Calculated properties

Task: estimate the DFT-r2SCAN result for Al1 Ni1 Pt2 (Fm3̄m).
Answer: unscreened Drude plasma frequency ħω_p 4.65 eV, lowest volume plasmon energy Ep 18.04 eV, αs (opaque sample) 43 %, T_lum (film thickness 10 nm) 32 % and mean imaginary dielectric constant ε₂ due to interband transitions at wavelengths of 800 to 2500 nm 35

Q: What does r2SCAN+U give for Co2 La3 O9 Sc1 (P3̄m1)?
A: The Sc 3d orbital occupancy per atom is 1.3, the occupied Sc 3d band center relative to the valence band maximum is -3.25 eV, the O 2p orbital occupancy per atom is 4.9 and the occupied O 2p band center relative to the valence band maximum is -2.56 eV.

Task: estimate the DFT-r2SCAN result for Cu4 Si3 Sr2 Zn1 (P4̄m2).
Answer: average volume of strontium atoms by Bader partitioning 17.3 Å³, average volume of copper atoms by Bader partitioning 16.1 Å³, average volume of zinc atoms by Bader partitioning 15.7 Å³ and average volume of silicon atoms by Bader partitioning 19.9 Å³

Task: estimate the DFT-r2SCAN result for Ag1 In8 Pt6 (R3̄).
Answer: plasma energy ħω_p 5.06 eV, square root of the mean-square Fermi velocity 8.47 ×10⁵ m/s, ρ·λ 17.0 ×10⁻¹⁶ Ω m², minimum unscreened plasma frequency 4.58 eV, largest intraband plasma frequency 5.28 eV and figure of merit ρλ along the optimal transport axis 16.0 ×10⁻¹⁶ Ω m²